First-principles data

Formula  Symmetry  Case  Functional  Remark  Result
rhombohedral Ag3VS3Se  #160  -  PET-OMat-S (machine-learned potential)  -  average volume per atom 28.0 Å³/atom
orthorhombic MoGeSi  #22  -  hybrid DFT (HSE06)  doubtful: it includes the strain energy of another functional's geometry  E_f -0.22 eV per atom
tetragonal Zr8CuAgGa2  #89  -  SG4  -  E_f -0.28 eV per atom
tetragonal YZnPO  #129  -  AM05  -  E_f -1.87 eV per atom
MnS2  Pa-3  -  DFT (r2SCAN)  -  average volume per atom 14.1 Å³/atom
cubic K2LiSb  #216  -  DFT (r2SCAN)  -  electron effective mass 0.18 m_e
rhombohedral V2WTa2  #166  fixed V2WMo2 cell  DFT-LDA  -  density of states N(E) averaged over approximately EF ± 0.2 eV 1.177 states/eV per atom
tetragonal CaGaAlS4  #125  -  PET-OMAD-S (machine-learned potential)  -  polycrystalline shear modulus in the Voigt-Reuss-Hill approximation 25.19 GPa; Young's modulus (Voigt–Reuss–Hill average) 62.46 GPa; elastic constant C11 62.45 GPa; elastic constant C12 26.12 GPa; elastic constant C13 17.46 GPa; elastic constant C33 123.5 GPa
BiTaO4  I41/a  -  MACE-MPA-0+D3(BJ) (machine-learned potential)  without LO-TO splitting  ω_max(Γ) 769 1/cm
cubic RbLiSO4 (lithium rubidium sulphate)  #216  -  vdW-DF2  -  calculated minimum direct band gap 4.442 eV
tetragonal Al4NP2Sb  #115  biaxially strained by +1.6% in the (110) plane  DFT (r2SCAN)  -  ΔE vs. the undeformed cell 4.612 meV/atom; mean in-plane stress (negative in compression) 2.372 GPa
SrSbAs2  C2/m  -  r2SCAN+D3(BJ)  doubtful: the gap is so narrow that the bands may be inverted  hole conductivity effective mass (directional harmonic mean) 0.404 m_e
rhombohedral Hf2Co3Al  #166  -  DFT (r2SCAN)  without LO-TO splitting  ω_max(Γ) 448 1/cm
YTiN2  R-3m  -  r2SCAN+D3(BJ)-ATM  -  calculated electronic band gap 0.00 eV
TaFeCoSi  F-43m  -  BEEF-vdW  -  average volume per atom 12.7 Å³/atom
tetragonal ScPd2Zn3  #99  -  MACE-MPA-0 (machine-learned potential)  -  bulk modulus K 85 GPa
rhombohedral CoIr3Sb4Te4  #146  -  MS-PBEl  -  calculated minimum direct band gap 0.852 eV
tetragonal Sr2NiZnN  #123  -  DFT (PBEsol)  -  density of states N(E) averaged over approximately EF ± 0.2 eV 0.683 states/eV per atom; polycrystalline shear modulus in the Voigt-Reuss-Hill approximation 33.28 GPa; Young's modulus (Voigt–Reuss–Hill average) 84.91 GPa; elastic constant C11 109.0 GPa; elastic constant C12 16.20 GPa; elastic constant C13 34.40 GPa
trigonal LaPbSbO6  #149  external pressure of 10 GPa  hybrid DFT (HSE06)  -  calculated electronic band gap 4.01 eV
monoclinic SnSi3Ge6  #8  applied [010]–[100] shear of +2.25%  DFT (r2SCAN)  -  ΔE vs. the undeformed cell 1.564 meV/atom; τ 0.967 GPa
tetragonal BaSnN2  #129  fixed BaTiN2 cell  DFT (PBEsol)  -  min. optical phonon freq. at Γ (imag. as negative) 94.40 1/cm
trigonal RbLiZrF6  #149  -  DFT-LDA  -  polycrystalline shear modulus in the Voigt-Reuss-Hill approximation 12.72 GPa; Young's modulus (Voigt–Reuss–Hill average) 33.87 GPa; elastic constant C11 56.82 GPa; elastic constant C12 29.71 GPa; elastic constant C13 23.97 GPa
Nb2SiSb3  P-4m2  -  DFT (PBEsol)  -  basal-plane resistivity scaling figure of merit (ρ0λ) 24.79 10⁻¹⁶ Ω m²; ρ0 × λ (∥ c) 39.27 10⁻¹⁶ Ω m²; Poisson's ratio (Voigt–Reuss–Hill average) 0.292
tetragonal BaMg2Ag2  #139  -  DFT-LDA  -  density of states N(E) averaged over approximately EF ± 0.2 eV 0.555 states/eV per atom